Simulation summary

crystal; symmetry; system; functional; remark; result
reaction of SiH(CH₃)₂(NH₂) with NH₃ to form SiH(CH₃)(NH₂)₂ and CH₄ in the gas phase; -; -; PBE0-D3(BJ)//ωB97X-D3(BJ); the same calculation in ωB97M-V missed its lab check on activation energies; ΔH‡ (298 K, singlet path, vs. separated reactants) 170.9 kJ mol⁻¹
Ta impurity at the Σ17 (410)/[001] symmetric tilt boundary of fcc Cu; -; substituting for Cu, 1.26 solute atoms per nm²; LAK + Landauer transport; "the same calculation in r2SCAN missed its lab check on pure metals' clean boundaries; may not be converged"; "impurity-induced excess boundary resistance (resistance × area) 0.22 fΩ m²; AR 0.353 fΩ m²; mean electron reflectivity 28.6 %; ballistic Landauer conductance per unit area 0.8093 ×10¹⁵ S/m²"
HCOOH* dissociation to HCOO* + H* on (CH₃)₃CN/Mo(110) with 2.9 (CH₃)₃CN species/nm²; -; 1.75 nm² cell; rev-vdW-DF2; -; "r(O···H) of the scissile bond in the transition structure 1.24 angstrom; transition-state imaginary-mode wavenumber with immobile slab atoms, sign dropped 1297 cm^-1; net Bader charge of the adsorbate at the transition state -1.22 e; zero-point vibrational energy correction to the forward reaction barrier -0.17 eV"
nickel disilicide (NiSi₂); No. 225; vacancy-mediated migration of Y, on Ni's site, paired with a vacancy of Ni; RPBE on r2SCAN geometries; "not checked against measurements; the host rearranges differently round the pair and the lone vacancy; in the lowest pair an atom of Si has filled the Ni vacancy and left its own site empty"; E_b(solute–vacancy), with E_b > 0 for attraction 2.51 eV